Within r²SCAN+rVV10, SrCuCmSe3 [Cmcm] is found to have a sizes of spin moments (with spin-orbit coupling, Cm) of 6.54 μB.